Within GAM, tetragonal AgHg2AlTe4 in I-42m, #121 is found to have a Hill shear modulus of 12.84 GPa, a Hill Young's modulus E_H of 33.57 GPa, a stiffness matrix element C11 of 40.57 GPa, a stiffness matrix element C12 of 22.90 GPa and a stiffness matrix element C13 of 23.88 GPa.

Within mBEEF, Zr_V in orthorhombic TaVGe in Pnma, #62 (12.5% Zr substitution) is found to have a D(E) averaged from about 0.4 eV below to about 0.4 eV above E_F of 0.416 states/eV per atom.

Neutral Vac_Pt (5-fold site) in tetragonal BaPt2Ga2 in P4/nmm, #129 (30 atoms per supercell) was studied in DFT-HSE06, where its D(E) averaged from about 0.4 eV below to about 0.4 eV above E_F equals 0.428 states/eV per atom.

Within DFT-PBEsol, trigonal Co2Ni3Cu in P-3m1, #164 is found to have a stiffness matrix element C13 of 120.0 GPa, a stiffness matrix element C33 of 414.3 GPa, a stiffness matrix element C44 of 85.97 GPa, a maximum local spin moment of 1.677 Bohr magnetons, a Poisson's ratio (Voigt–Reuss–Hill average) of 0.303 and a longitudinal acoustic velocity (polycrystalline average) of 6.176 km/s.

Within DFT-PBEsol, Si substituting for Al (site 1 of 2) in RuNiCu2Al4 in Amm2 (1 in 16) is found to have a D(E) averaged from about 0.4 eV below to about 0.4 eV above E_F of 0.327 states/eV per atom.

U2CoPtSn in Pmc21 was studied in rVV10, where its D(E) averaged from about 0.4 eV below to about 0.4 eV above E_F equals 2.044 states/eV per atom, its spin polarization near E_F equals 62.43 % and its maximum local spin moment equals 1.799 Bohr magnetons.

The (11-20) surface of TiNb3C3 in R3m (6.2 Å film) was studied in DFT-HSE06 (remark: doubtful: it includes the strain energy of another functional's geometry), where its surface energy per unit area equals 3.32 J/m^2.

Within DFT-HSE06, the (110) face of tetragonal Fe4Pt4Ni in I4/mmm, #139 (film thickness 11.4 Å) (remark: doubtful: the run may have ended in a false, metastable or unconverged electronic or spin state) is found to have a net spin moment of 1.76 μB/atom.

Within DFT-r2SCAN, Cs_Ba in tetragonal BaPt4Si4 in I4/m, #87 (site fraction 1/4) is found to have a D(E) averaged from about 0.4 eV below to about 0.4 eV above E_F of 0.207 states/eV per atom.

A neutral O interstitial in BaMg2AgIn in I4mm (45-atom cell, from the pure elements) was studied in DFT-HSE06 (remark: doubtful: it includes the strain energy of another functional's geometry), where its energy of formation equals -3.33 eV.

A (100) film of MgLaIrGe2 (about 12 Å thick, with Sc for the outermost La) was studied in HISS, where its D(E) averaged from about 0.2 eV below to about 0.2 eV above E_F equals 0.322 states/eV per atom.

Ta_Zr in tetragonal Zr2IrNi3Si4 in P-4m2, #115 (site fraction 1/8) was studied in DFT-r2SCAN, where its ΔE_sub equals 2.03 eV.

Neutral Ni_As in orthorhombic NiSbAs in Pmn21, #31 (24 atoms per supercell) was studied in DFT-r2SCAN, where its D(E) averaged from about 0.4 eV below to about 0.4 eV above E_F equals 0.420 states/eV per atom.

Within DFT-r2SCAN, neutral Vac_La (next to 2 Bi, 1 Co, 4 La and 3 Sn) in monoclinic La4CoSnBi in P21/m, #11 (28 atoms per supercell) is found to have a D(E) averaged from about 0.4 eV below to about 0.4 eV above E_F of 0.536 states/eV per atom.

The (010) face of orthorhombic HfTi2GeO8 in Immm, #71 (film thickness 9.7 Å) was studied in DFT-PBEsol, where its ionization energy equals 7.30 eV.

Within TM, neutral Vac_Ta (site 3 of 3) in tetragonal Ta3Mo in I4/mmm, #139 (32 atoms per supercell) is found to have a D(E) averaged from about 0.4 eV below to about 0.4 eV above E_F of 1.074 states/eV per atom.

Neutral Vac_Mg (6-fold site) in trigonal SrMg5Bi4 in P-3m1, #164 (40-atom supercell, elemental reference states) was studied in DFT-r2SCAN, where its energy of formation equals 1.61 eV.

Within DFT-r2SCAN, the (001) face of inverse trirutile WV2O6 (film thickness 17.2 Å) (remark: doubtful: the cells may differ in a second way, such as a distortion that only some of them made, so their differences needn't come from the stated change) is found to have a work function Φ of 3.87 eV.

Within r²SCAN+D3(BJ)-ATM, the (001) face of orthorhombic Sr2La2O5 in Cmce, #64 (film thickness 10.2 Å) is found to have a computed lowest direct band-gap energy E_dir of 3.043 eV.

Sn_Ge (6-fold site) in trigonal Ta10Ge7 in P-31m, #162 (site fraction 1/14) was studied in mBEEF (remark: doubtful: it includes the strain energy of another functional's geometry), where its ΔE_sub equals 2.41 eV.

Within HSEsol, the (010) face of monoclinic La8Al2Ge in C2/m, #12 (film thickness 7.8 Å) (remark: doubtful: it includes the strain energy of another functional's geometry) is found to have a surface energy per unit area of 0.91 J/m^2.

Ta10W in C2/m was studied in PET-MAD-S 1.6 (machine-learned potential), where its formation energy from the elements equals -0.02 eV atom⁻¹.

rhombohedral Ba3W2O9 in R-3c, #167 was studied in DFT-HSE06, where its computed width of the largest electronic gap close to E_F equals 5.022 eV and its computed highest occupied to lowest unoccupied eigenvalue gap equals 5.022 eV.

hexagonal Hf2N2Se in P63/mmc, #194 was studied in PET-OMat-S (machine-learned potential), where its stiffness matrix element C44 equals 80.47 GPa, its Poisson's ratio (Voigt–Reuss–Hill average) equals 0.299, its longitudinal acoustic velocity (polycrystalline average) equals 5.076 km/s, its transverse wave speed c_T in a polycrystalline solid equals 2.719 km/s and its Debye temperature Θ_D from the average sound velocity equals 366.1 K.